Simulation summary

compound	theory	remark	result
Pa-3 CuS2(100) on I-42d ZnSnSb2(100)	r²SCAN+rVV10	this method failed a lab check: work of separation	separation work 0.40 J/m2
Rh(111) on LaInO₃(001)	r²SCAN+rVV10	this method failed a lab check: a work of adhesion's change between two substrates	ideal work of separation (W_sep) 1.94 J/m2; work of adhesion (capped at twice the metal surface energy) 1.94 J/m2; Young contact angle θY 106 degrees
Cu₆Sn₅(001) deposited on AlP(100)	r²SCAN+rVV10	this method failed a lab check: work of separation	separation work 1.58 J/m2
Nb₂B₃(111) deposited on In₂Ge₂O₇(111)	r²SCAN+rVV10	this method failed a lab check: work of separation	separation work 2.39 J/m2
PtS₂(0001) deposited on CaAgP(0001)	r²SCAN+rVV10	-	separation work 0.71 J/m2; shortest interatomic distance across the interface 2.81 Å; dipole-induced potential shift at the interface 2.58 eV
I4/mmm TiAl3(001) on Cmce BaSiN2(010)	r²SCAN+rVV10	this method failed a lab check: work of separation	separation work 0.60 J/m2
BAs(110) deposited on HfSe₃(001)	r²SCAN+rVV10	-	separation work 0.27 J/m2; shortest interatomic distance across the interface 3.47 Å; dipole-induced potential shift at the interface -0.16 eV
Fe₃Al₂Si₄(010) deposited on Ta₂N(101̄0)	r²SCAN+rVV10	-	separation work 3.50 J/m2; shortest interatomic distance across the interface 1.93 Å; work function difference (film minus the substrate) -0.51 eV
P-4m2 Si3Ge(112) [diamond structure (110)] on P-62m NaO(10-10)	r²SCAN+rVV10	-	separation work 2.29 J/m2; shortest interatomic distance across the interface 1.64 Å; dipole-induced potential shift at the interface 2.82 eV
Pnnm NiSb2(010) on Ia-3 Pr2O3(110)	r²SCAN+rVV10	this method failed a lab check: work of separation	separation work 0.66 J/m2
Pt(111) deposited on Na₄OI₂(001)	r²SCAN+rVV10	this method failed a lab check: work of separation	separation work 0.72 J/m2
AlTi₄N₃(0001) deposited on LaInO₃(110)	r²SCAN+rVV10	this method failed a lab check: work of separation	separation work 3.57 J/m2
cubic LaAlO₃(110) deposited on Ge₂Sb₂Te₅(0001)	r²SCAN+rVV10	-	separation work 0.37 J/m2; shortest interatomic distance across the interface 3.18 Å; dipole-induced potential shift at the interface 0.12 eV
Co(0001) on HfSi(210)	r²SCAN+rVV10	this method failed its lab check	ideal work of separation (W_sep) 3.59 J/m2; work of adhesion (capped at twice the metal surface energy) 3.59 J/m2; Young contact angle θY 66 degrees
W₂B(101) deposited on tetragonal MoO₂(101)	r²SCAN+rVV10	-	separation work 3.78 J/m2; shortest interatomic distance across the interface 1.92 Å
hexagonal C(0001) deposited on AuSn₄(001)	r²SCAN+rVV10	-	separation work 0.28 J/m2; shortest interatomic distance across the interface 3.49 Å; work function difference (film minus the substrate) 0.17 eV
P-3m1 BaMg2As2(0001) on C2/m MnPS3(001)	r²SCAN+rVV10	-	separation work 0.29 J/m2; shortest interatomic distance across the interface 2.88 Å; dipole-induced potential shift at the interface 0.03 eV
SnS(100) deposited on Ba₃As₁₄(010)	r²SCAN+rVV10	-	separation work 0.26 J/m2; shortest interatomic distance across the interface 3.05 Å; dipole-induced potential shift at the interface -0.05 eV
Si(110) deposited on SiC₂N₄(110)	r²SCAN+rVV10	-	separation work 0.88 J/m2; shortest interatomic distance across the interface 1.85 Å; dipole-induced potential shift at the interface 0.61 eV
NbRh₃(111) deposited on TiO₂(101) (P4₂/mnm)	r²SCAN+rVV10	this method failed a lab check: work of separation	separation work 2.29 J/m2
AgAlS₂(101) deposited on ZnP₂(001)	r²SCAN+rVV10	-	separation work 0.92 J/m2; shortest interatomic distance across the interface 2.30 Å; dipole-induced potential shift at the interface 0.70 eV
Ti₅Si₃(0001) deposited on LiZn(111)	r²SCAN+rVV10	-	separation work 2.70 J/m2; shortest interatomic distance across the interface 2.50 Å; work function difference (film minus the substrate) -0.06 eV
GaS(0001) deposited on InN(0001)A	r²SCAN+rVV10	-	separation work 0.51 J/m2; shortest interatomic distance across the interface 1.63 Å
Fd-3m Si(111) on P3121 GaAsO4(0001)	r²SCAN+rVV10	-	separation work 2.46 J/m2; shortest interatomic distance across the interface 1.62 Å; dipole-induced potential shift at the interface -0.99 eV
Ba₂OTe(001) deposited on Si(100)	r²SCAN+rVV10	-	separation work 0.71 J/m2; shortest interatomic distance across the interface 2.70 Å; dipole-induced potential shift at the interface -2.17 eV
P-6m2 ZrTe(10-10) on Pm-3m TmMg(100)	r²SCAN+rVV10	-	separation work 1.88 J/m2; shortest interatomic distance across the interface 3.26 Å; work function difference (film minus the substrate) 1.39 eV
NbP(103) deposited on In₂Si₂O₇(110)	r²SCAN+rVV10	this method failed a lab check: work of separation	separation work 1.42 J/m2
BaBr₂(101) deposited on monoclinic HfO₂(101̄)	r²SCAN+rVV10	-	separation work 0.74 J/m2; shortest interatomic distance across the interface 2.60 Å; dipole-induced potential shift at the interface 0.39 eV
ZrRu(110) deposited on Cu₂GeSe₃(010)	r²SCAN+rVV10	this method failed a lab check: work of separation	separation work 2.66 J/m2
Ba₃GeO(010) deposited on SrSi₆N₈(010)	r²SCAN+rVV10	-	separation work 1.11 J/m2; shortest interatomic distance across the interface 1.65 Å; dipole-induced potential shift at the interface -2.53 eV
PbSb₂O₆(112̄0) deposited on TiO₂(101) (P4₂/mnm)	r²SCAN+rVV10	-	separation work 1.38 J/m2; shortest interatomic distance across the interface 1.93 Å; dipole-induced potential shift at the interface -0.27 eV
K(110) on OsB₂(110)	r²SCAN+rVV10	-	ideal work of separation (W_sep) 1.45 J/m2; work of adhesion (capped at twice the metal surface energy) 0.26 J/m2; Young contact angle θY 0 degrees; equilibrium interface separation deq 2.53 Å